Calculated properties

* amorphous InGaZnO4 (cooled at 270 K/ps), In atom (bonded to 6 O; 2.65 Å from the defect) at interstitial H (charge +1; as a hydroxyl; nearest metals Zn at 2.6 Å, In at 2.6 Å, In at 2.7 Å, Ga at 3.4 Å and Ga at 3.4 Å): r2SCAN (remark: not checked against measurements; a learned potential made the glass; without the cell's charged background, about 0.2 eV higher per unit of positive charge; with the core hole its sign may differ) initial-state In 1s binding-energy shift (relative to its element's mean in the defect-free film) -0.21 eV, initial-state In 1s binding-energy shift (relative to the same atom without the defect) 0.24 eV